First-principles data

4H-SiC in P63mc, interstitial Zn, in the lowest form on its migration path by DFT (PBEsol) (remark: not checked against measurements) → lowest eigenvalue of the elastic dipole tensor in charge state +2, with the Fermi level at the VBM (positive for lattice expansion) 11.1 eV, middle eigenvalue of the elastic dipole tensor, charge state +2, EF at the valence band maximum (positive for lattice expansion) 20.3 eV, highest principal component of the elastic dipole tensor, P_max (charge state +2, Fermi level at the valence band maximum, positive for expansion of the host) 20.3 eV
polar orthorhombic (Pca21) ZrO2 with Sc on 6.25% of the cation sites and compensating vacancies on 1.56% of the O sites, (001) film at +3% biaxial strain, one quasi-random Zr30Sc2O63 cell, uniform polarization reversal with the polar and spacer layers swapping roles by r2SCAN+rVV10 → average volume per cation in the transition-state structure 35.56 Å³, calculated bandgap (at the transition state) 3.91 eV
Si(110), with one H on each top Si atom, etch step (*Si)(*SiH)SiF2 → the surface without it + SiF2(g) (SiF2 leaving; once the site has reacted with 1 HF), 1.25 nm² cell by HSE06-D3(BJ)//r2SCAN+rVV10 with a ωB97M-V cluster correction (remark: r2SCAN+rVV10 missed its lab check on barriers) → forward barrier height ΔE‡ 2.30 eV, reverse barrier from the adsorbed products 0.91 eV
an isolated pair of neutral Mg and Br atoms, lowest electronic state found, spin-unrestricted by scalar-relativistic r2SCAN → ⟨S²⟩ at 0.5 Å 0.75, ⟨S²⟩ at 0.7 Å 0.76, ⟨S²⟩ at 0.8 Å 0.76, ⟨S²⟩ at 0.9 Å 0.76, ⟨S²⟩ at 1 Å 0.76, ⟨S²⟩ at 1.1 Å 0.75
low-temperature covellite (CuS), relaxed using the r2SCAN functional, a the shortest axis and c the longest by HSE06 hybrid DFT → Sharvin conductance per unit area through the (001) plane 0.142 ×10¹⁵ S/m², Sharvin conductance per unit area through the (100) plane 0.427 ×10¹⁵ S/m², Sharvin conductance per unit area through the (010) plane 0.417 ×10¹⁵ S/m², Sharvin conductance per unit area through the (110) plane 0.418 ×10¹⁵ S/m², Sharvin conductance per unit area through the (101) plane 0.417 ×10¹⁵ S/m², Sharvin conductance per unit area through the (011) plane 0.391 ×10¹⁵ S/m²
MgIr3Si7 in R-3c, r2SCAN structure by LAK → Fermi velocity averaged over the Fermi surface 4.31 ×10⁵ m/s
the reaction MoO(OH)Br2* → MoO2Br2* + H* on Si-terminated tetragonal MoSi2(112) by harmonic transition-state theory on r2SCAN+rVV10//rev-vdW-DF2 (remark: the same calculation in rev-vdW-DF2 missed its lab check on barriers; the surface itself rearranges; the saddle is mainly another motion than the bond's breaking; further bonds break past the saddle) → log10 of the forward rate constant in s⁻¹ at 200 °C 1.3, log10 of the forward rate constant in s⁻¹ at 300 °C 3.3, log10 of the forward rate constant in s⁻¹ at 400 °C 4.8, log10(k_rev/s⁻¹) at 300 °C, per site at unit coverages 2.2
amorphous phase of In-Ga-Zn-O with 4:2:3 cation stoichiometry, In atom (bonded to 5 O; 3.39 Å from the defect) at interstitial H (charge +1; as a hydroxyl; nearest metals Ga at 2.4 Å, Zn at 2.5 Å, In at 2.5 Å, Zn at 2.7 Å and In at 2.7 Å) by HSE06 on r2SCAN geometries (remark: such values missed their lab check, which had only other elements; a learned potential made the glass) → ¹¹⁵In NQCC (C_Q) 215 MHz
surface step CH3C(O)CHCHCHC* + O* → CH2C(O)CHCHCHC* + OH* on the (211) face of rhodium by optB88-vdW//rev-vdW-DF2 (remark: the same calculation in rev-vdW-DF2 missed its lab check; the barrier may be too low, as DFT didn't follow the whole path) → barrier height from the separately adsorbed reactants 1.34 eV
gas-phase silylation reaction Ti(CH3)Cl3 + Si2H6 → Ti(SiH3)(CH3)Cl2 + SiH3Cl by ωB97X-D3(BJ) → d(Ti–Si) of the new bond in the first product 2.53 Å, Ti-Si Mayer BO (bond formed, product 1) 0.95, net atomic charge of Ti in the first product by Hirshfeld partitioning 0.40 e, d(Si–Cl) of the new bond in the second product 2.05 Å, Mayer bond order of the new Si-Cl bond in the second product 1.13, Hirshfeld charge on Si in the second product 0.34 e
amorphous indium zinc oxide with an atomic In:Zn ratio of 1:3, O atom (neighbours Zn at 1.89 Å (which has 4 O), Zn at 1.90 Å (4 O), Zn at 1.93 Å (4 O)), sample 3, generated by quenching, no defect introduced, smeared by 1 eV, energy axis anchored to the peak position measured for ZnO by LAK with a full core hole on r2SCAN geometries (remark: such values missed their lab check; a learned potential made the glass) → photon energy at which the O K-edge absorption cross section first reaches 0.25 Mb 531.37 eV, O K-edge XAS centroid (528–548 eV) 538.37 eV, O K-edge NEXAFS peak position (1st of 4) 533.9 eV, O K-edge NEXAFS peak energy (2nd peak out of 4) 535.2 eV, energy position of peak 3 of 4 in the O K-edge absorption spectrum 542.4 eV, O K-edge XANES peak energy (peak 4 of 4) 546.8 eV
organosilicate glass (SiCOH) with one methyl group to three Si (modelled as Si30C10O55H30), reaction Si-CH3 + H2O → Si-OH + CH4 of one molecule with one Si-CH3 bond, at one 1.83 Å bond picked as typical, with the attacked Si bonded to 3 O and 1 C, and the leaving C to 3 H and 1 Si at angles of 110°, 111° and 111° to the bond by r2SCAN on r2SCAN+rVV10 geometries (remark: the same calculation in r2SCAN+rVV10 missed its lab check on reaction energies; the glass is a bond-switching model) → energy change on reaction (starting from the free gas and the empty glass, by-product lost to the gas phase, negative if energetically favoured) -1.23 eV
polar orthorhombic (Pca21) Hf0.5Zr0.5O2 with Sc on 6.25% of the cation sites and Ta on 6.25% of the cation sites, stress-free, single Hf14Zr14Sc2Ta2O64 special quasirandom structure, collective polarization reversal through the Pbcm intermediate with oxygen crossing the cation planes by r2SCAN meta-GGA (remark: not checked against measurements) → energy barrier to polarisation reversal, ΔEb 157.0 meV per formula unit, energy difference between the reversed and initial states at fixed dopant positions 0.8 meV per formula unit, Ps along c (ΔP/2) 68.9 μC/cm²
non-crystalline InGaZnO4 with 6.9 surface OH per nm², reaction O-AlMeCl* + H2O → O-AlCl(OH)* + CH4 (co-reactant's ligand exchange; following O-H* + AlMe2Cl → O-AlMeCl* + CH4; the grafted Al is bonded to one O and one OH of the surface), 1.16 nm² surface cell by transition-state theory on HSE06-D3(BJ)//r2SCAN+rVV10 (remark: r2SCAN+rVV10 missed its lab check on barriers; a higher saddle may lie on the way; one patch of a glass that a learned potential made; other bonds change too; the barrier may be largely the molecule's release from another site) → log10 r (r in s⁻¹ per free site), from the gas phase at 1 Torr and 100 °C -5.0, log10 r (r in s⁻¹ per free site), from the gas phase at 1 Torr and 200 °C -3.5, log10 r (r in s⁻¹ per free site), from the gas phase at 1 Torr and 300 °C -2.5, log10 r (r in s⁻¹ per free site), from the gas phase at 1 Torr and 400 °C -1.8, log10 of the rate constant in s⁻¹ from the adsorbed state at 100 °C -4.1, log10 of the rate constant in s⁻¹ from the adsorbed state at 200 °C -0.5
HfO2 in Pca21, interstitial H, charge 0, spin 1/2, about C1 symmetry, nucleus: O with 1 H at 1.05 Å and 3 Hf at 2.12 to 2.32 Å, 1.05 Å from the atom with the most spin by PBEsol on HSE06 geometries (remark: this charge is never the stable one; the electron may be partly the host's own) → isotropic ¹⁷O HFCC -96.9 MHz, oxygen-17 anisotropic hyperfine constant b, defined by A∥ = a + 2b -14.7 MHz, CQ(¹⁷O) -5.12 MHz, Voronoi atomic spin population ρ 0.093 electrons
gaseous Ir(OAc)2, name: bis(acetato)iridium by ωB97M-V//ωB97X-D3(BJ) → Ir 5d character of the orbital vacated on vertical ionization 79 %, Ir 6s character of the orbital vacated on vertical ionization 12 %, C 2p character of the orbital vacated on vertical ionization 4 %, RMS radius of the vertically ionized orbital 1.3 Å